Calculations on YZr₂N₃ (space group P3̄m1, trigonal) with DFT-r2SCAN yield a heat of formation of -1.96 eV/atom. With DFT-r2SCAN, we obtain for CaPd2Ga (space group P63/mmc) a heat of formation of -0.76 eV/atom. Calculations on Co₇Ni₃ (space group Amm2, orthorhombic) with DFT-r2SCAN yield a heat of formation of 0.00 eV/atom. With r2SCAN+rVV10, we obtain for La₅C₂I₉ (space group P1̄, triclinic) a heat of formation of -1.54 eV/atom. With DFT-r2SCAN, we obtain for Zr₃S₄ (space group Cmmm, orthorhombic) a heat of formation of -1.81 eV/atom. With DFT-r2SCAN, we obtain for NaSn (space group I4₁/acd, tetragonal) a heat of formation of -0.26 eV/atom. Measurements on it find a formation enthalpy of -12 kcal/mol (298 K). Calculations on Ta3C2 (space group R-3m) with DFT-r2SCAN yield a heat of formation of -0.71 eV/atom. With DFT-r2SCAN, we obtain for CaYO₂(O₂) (space group Cm, monoclinic) a heat of formation of -2.59 eV/atom. Calculations on Ba₂PdGa₇ (space group P4mm, tetragonal) with DFT-r2SCAN yield a heat of formation of -0.56 eV/atom. With DFT-r2SCAN, we obtain for NbMn₃Ni₁₂ (space group P4/mmm, tetragonal) a heat of formation of -0.21 eV/atom. Calculations on CaAuP (space group P63/mmc) with DFT-r2SCAN yield a heat of formation of -1.01 eV/atom. With DFT-r2SCAN, we obtain for Lu5GeS5 (space group C2/m) a heat of formation of -2.05 eV/atom. With r2SCANh, we obtain for Cs₂PbO₂ (space group P1̄, triclinic) a heat of formation of -1.35 eV/atom. Calculations on ScNi₂Ge (space group Pnma, orthorhombic) with DFT-r2SCAN yield a heat of formation of -0.62 eV/atom. Calculations on ScTi₉N₁₀ (space group P1̄, triclinic) with DFT-r2SCAN yield a heat of formation of -1.96 eV/atom. With DFT-r2SCAN, we obtain for Ca2GaN (space group Cmcm) a heat of formation of -0.78 eV/atom. Calculations on Y₁₀Sn₃Te₃ (space group P6̄2m, hexagonal) with r2SCAN+rVV10 yield a heat of formation of -1.02 eV/atom. With r2SCAN+rVV10, we obtain for Pd5Te2 (space group C2/m) a heat of formation of -0.28 eV/atom. Calculations on Mg₈Ga (space group I4/mmm, tetragonal) with DFT-r2SCAN yield a heat of formation of -0.02 eV/atom. With r2SCAN+rVV10, we obtain for elpasolite Cs₂NaTbCl₆ a heat of formation of -2.54 eV/atom. With DFT-r2SCAN, we obtain for K₄CdAs₂ (space group R3̄m, rhombohedral) a heat of formation of -0.55 eV/atom. With DFT-HSE06, we obtain for CaTiGeO₅ (space group C2/c, monoclinic) a heat of formation of -2.73 eV/atom. With DFT-HSE06, we obtain for Zn₂BeO₃ (space group Cmc2₁, orthorhombic) a heat of formation of -1.96 eV/atom. Calculations on SrAl₂H₂ (space group P3̄m1, trigonal) with DFT-r2SCAN yield a heat of formation of -0.37 eV/atom. With DFT-r2SCAN, we obtain for ordered Mg₀.₈Hg₀.₂S (space group Cmc2₁, orthorhombic) a heat of formation of -1.36 eV/atom. With DFT-r2SCAN, we obtain for TiMoNi₆ (space group Pmm2, orthorhombic) a heat of formation of -0.24 eV/atom. Calculations on CuMgInTe₃ (space group C222₁, orthorhombic) with DFT-HSE06 yield a heat of formation of -0.62 eV/atom. With r2SCAN+rVV10, we obtain for Mg2SnGeAs4 (space group I-4) a heat of formation of -0.37 eV/atom. Calculations on Ba₆ZrO₈ (space group Fm3̄m, cubic) with DFT-r2SCAN yield a heat of formation of -2.99 eV/atom. Calculations on MgB (space group R3̄m, rhombohedral) with r2SCAN+rVV10 yield a heat of formation of -0.13 eV/atom. With DFT-r2SCAN, we obtain for NaAg₃Al₂ (space group P6/mmm, hexagonal) a heat of formation of -0.08 eV/atom. Calculations on MgBe₂N₂ (space group I4/mcm, tetragonal) with r2SCAN+rVV10 yield a heat of formation of -0.98 eV/atom.